Simulation summary

According to r²SCAN+rVV10, MgB12 [Fm-3m] has a total magnetic moment per atom of 0.0 μ_B/atom.
According to r²SCAN, tetragonal Al2GeTe [P-4m2] has a total magnetic moment per atom of 0.0 μ_B/atom.
At the r²SCAN level, tetragonal ZrMoAl6 [P4/mmm] shows a total magnetic moment per atom of 0.0 μ_B/atom.
According to r²SCAN+rVV10, tetragonal ordered BeGe0.5Si0.5As2 [I-4] has a total magnetic moment per atom of 0.0 μ_B/atom.
According to r²SCAN, Zn2Al2O5 [R3m] has a total magnetic moment per atom of 0.0 μ_B/atom.
According to r²SCAN, cubic hafnium disulfide (HfS2) [Fd-3m] has a total magnetic moment per atom of 0.0 μ_B/atom.
At the r²SCAN+rVV10 level, monoclinic Pb5Bi4 [C2/m] shows a total magnetic moment per atom of 0.0 μ_B/atom.
At the r²SCAN level, tetragonal Y4ThPd15 [P4/mmm] shows a total magnetic moment per atom of 0.0 μ_B/atom.
At the r²SCAN level, hexagonal CoAl6Ge2 [P-62m] shows a total magnetic moment per atom of 0.0 μ_B/atom.
At the r²SCAN+rVV10 level, hexagonal Ho6FeBi2 [P-62m] (remark: 4f moments left out; the magnetic order is undecided) shows a total magnetic moment per atom of 0.1 μ_B/atom.
According to r²SCAN+rVV10, monoclinic TeOF2 [P21] has a total magnetic moment per atom of 0.0 μ_B/atom.
According to r²SCAN+rVV10, triclinic ordered Ag2Te0.5Se2.5 [P-1] has a total magnetic moment per atom of 0.0 μ_B/atom.
At the HSE level, monoclinic Cu2CdGeTeS3 [Cm] shows a total magnetic moment per atom of 0.0 μ_B/atom.
At the r²SCAN level, orthorhombic Ho8PtCu8Pb7 [Fmm2] (remark: 4f moments left out) shows a total magnetic moment per atom of 0.0 μ_B/atom.
According to r²SCAN, cubic LiTi16Fe15 [Fm-3m] has a total magnetic moment per atom of 0.0 μ_B/atom.
At the r²SCAN+rVV10 level, monoclinic Cs2Gd2Sb2Se9 [C2/m] shows a total magnetic moment per atom of 0.0 μ_B/atom.
At the r²SCAN level, monoclinic BaAlBO4 [Cm] shows a total magnetic moment per atom of 0.0 μ_B/atom.
According to r²SCAN, monoclinic Sc5HfN6 [C2/m] has a total magnetic moment per atom of 0.0 μ_B/atom.
According to r²SCANh, triclinic Sr15CdIn16O40 [P1] has a total magnetic moment per atom of 0.0 μ_B/atom.
According to r²SCAN+rVV10, tetragonal BaLa2ZnO5 [I4/mcm] has a total magnetic moment per atom of 0.0 μ_B/atom.
At the r²SCAN+U level, orthorhombic Ba16Sc7TiMo8O48 [Fmm2] shows a total magnetic moment per atom of 0.1 μ_B/atom.
According to r²SCAN+rVV10, monoclinic ordered MgSnSb0.5P1.5 [C2] has a total magnetic moment per atom of 0.0 μ_B/atom.
According to r²SCAN, ZrGa26As27 [F-43m] (remark: the magnetic order is undecided) has a total magnetic moment per atom of 0.0 μ_B/atom.
At the r²SCAN level, trigonal Ti4O [P312] shows a total magnetic moment per atom of 0.0 μ_B/atom.